Within revTPSS, Al4Se3SCl4 (space group P1) (remark: doubtful: it includes the strain energy of another functional's geometry) is found to have a mixing enthalpy with respect to C2/m AlSCl and C2/m AlSeCl of 1.141 meV/atom.